Computed values

DFT (r2SCAN) gives Sn5Si7 (tin silicide) (space group Pmm2) a lattice constant a of 4.160 Å, a lattice parameter b of 4.163 Å and a lattice parameter c of 17.86 Å. DFT (r2SCAN) gives Ba substituting for Ca in Ca2SnO4 (space group Pbam) (1 in 8) a lattice constant a of 5.829 Å, a lattice parameter b of 9.882 Å, a lattice parameter c of 3.290 Å, an average nearest-neighbor distance at the 7-coordinate dopant site of 2.624 Å and a volume change per atom of 3.984 %. DFT (r2SCAN) predicts that a Co atom occupying a Pd lattice site in intermetallic SrPd4In (space group F-43m) (1 in 16) has a lattice constant a of 7.667 Å, an average nearest-neighbor distance at the 6-coordinate dopant site of 2.585 Å and a volume change per atom of -0.276 %. r2SCAN+D3(BJ) gives MoReSn2S8 (space group P-6m2) a lattice constant a of 3.397 Å and a lattice parameter c of 24.17 Å. DFT (r2SCAN) predicts that S substituting for P (site 1 of 2) in Ga7P6As (space group R3) (1 in 12) has a lattice constant a of 10.26 Å, a lattice parameter c of 9.521 Å, an average nearest-neighbor distance at the 4-coordinate dopant site of 2.451 Å and a volume change per atom of 0.393 %. DFT (r2SCAN) gives N substituting for H (1-fold site) in Ca4Rh3H12 (space group Im-3m) (1 in 24) a lattice constant a of 7.258 Å, a mean shortest interatomic distance from the doping site of 2.053 Å and a volume change per atom of 0.230 %. DFT (r2SCAN) gives ordered Sr0.25Ca0.75Pd (space group P4/mmm) a lattice constant a of 5.032 Å and a lattice parameter c of 7.105 Å. r2SCAN+rVV10 predicts that a N atom occupying an O lattice site in MoOBr4 (space group I4) (1 in 5) has a lattice constant a of 8.842 Å, a lattice parameter c of 3.952 Å, a mean shortest interatomic distance from the doping site of 1.667 Å and a volume change per atom of -0.454 %. DFT (r2SCAN) predicts that intermetallic YSc2Zn (space group P4/mmm) has a lattice constant a of 3.350 Å and a lattice parameter c of 8.491 Å. hybrid DFT (HSE06) predicts that Se substituting for Br in KSrBr3 (space group R-3) (16.7% Se) has a lattice constant a of 7.941 Å, a lattice parameter c of 22.18 Å, an average nearest-neighbor distance at the 4-coordinate dopant site of 3.268 Å and a volume change per atom of 1.290 %. DFT (r2SCAN) predicts that Ag2CuAsS4 (space group I-4) has a lattice constant a of 5.696 Å and a lattice parameter c of 10.34 Å. DFT (r2SCAN) predicts that intermetallic CoPt3Ni4 (space group P4/mmm) has a lattice constant a of 2.681 Å and a lattice parameter c of 13.95 Å. DFT (r2SCAN) predicts that a Si atom occupying a Ga lattice site in intermetallic Ba2Au6ZnGa (space group R-3m) (1 in 4) has a lattice constant a of 6.859 Å, a lattice parameter c of 17.84 Å, an average nearest-neighbor distance at the 6-coordinate dopant site of 2.462 Å and a volume change per atom of -0.644 %. hybrid DFT (HSE06) predicts that Se substituting for O in MgAl2O4 spinel (space group Fd-3m) (3.12% Se) has a lattice constant a of 8.151 Å, an average nearest-neighbor distance at the 4-coordinate dopant site of 2.357 Å and a volume change per atom of 2.775 %. hybrid DFT (HSE06) gives NaSrAs (sodium strontium arsenide) (space group F-43m) a lattice constant a of 7.205 Å, a mass density of 3.295 g cm⁻³, an avg. NN distance rNN of 3.120 Å and a minimum nearest-neighbour distance of 3.120 Å. DFT (r2SCAN) predicts that Br substituting for S in SnSSe (space group F-43m) (1 in 16) has a lattice constant a of 10.71 Å, an average nearest-neighbor distance at the 3-coordinate dopant site of 2.912 Å and a volume change per atom of 0.347 %. DFT (r2SCAN) predicts that Ca2Pd4Ga3Sb (calcium palladium gallium antimonide) (space group P-4m2) has a lattice constant a of 4.384 Å and a lattice parameter c of 10.28 Å. DFT (r2SCAN) gives AlPt5P (space group P4/mmm) a lattice constant a of 3.917 Å, a lattice parameter c of 6.833 Å, a mass density of 16.37 g cm⁻³, an avg. NN distance rNN of 2.534 Å and an average distance from Al to its 12 nearest neighbors of 2.771 Å. Measurements on it find a = 3.896, c = 6.818 Å (tetragonal). DFT (PBEsol) gives a Ni atom occupying a Co lattice site (site 2 of 3) in intermetallic RhCo6 (space group I4/mmm) (1 in 30) a lattice constant a of 2.521 Å, a lattice parameter c of 24.16 Å, an average nearest-neighbor distance at the 12-coordinate dopant site of 2.471 Å and a volume change per atom of -0.010 %. DFT (r2SCAN) predicts that Mo substituting for Mn in Mn2Ni5Si (space group Pbam) (1 in 8) has a lattice constant a of 4.989 Å, a lattice parameter b of 9.871 Å, a lattice parameter c of 3.711 Å, an average nearest-neighbor distance at the 12-coordinate dopant site of 2.548 Å and a volume change per atom of 1.103 %. hybrid DFT (HSE06) predicts that Ga6Al9As2P10Sb3 (space group C2) (middle pair) has a lattice constant a of 5.634 Å, a lattice parameter b of 28.16 Å, a lattice parameter c of 8.907 Å and a minimum As–As separation of 5.388 Å. r2SCAN+D3(BJ) predicts that WSSe (space group Pnma) has a lattice constant a of 12.89 Å, a lattice parameter b of 3.231 Å and a lattice parameter c of 5.585 Å. DFT (r2SCAN) gives Zr3InN2 (zirconium indium nitride) (space group P6_3/mmc) a lattice constant a of 3.257 Å and a lattice parameter c of 20.38 Å. DFT (PBEsol) gives Ti substituting for Au in Au (space group Im-3m) (1 in 32) a lattice constant a of 3.241 Å, an average nearest-neighbor distance at the 8-coordinate dopant site of 2.777 Å and a volume change per atom of -0.315 %.